| compound | case | functional | remark | ionisation energy (mean of both faces) [eV] | electron affinity (mean of both faces) [eV] | computed band gap (counting any surface states) [eV] |
|---|---|---|---|---|---|---|
| a free-standing (112) film of 4 cation layers cut from anatase (I41/amd) TiO2 | bare | r2SCAN+rVV10 | not checked against measurements; the k-mesh can miss a band edge | 8.22 | 5.29 | 2.93 |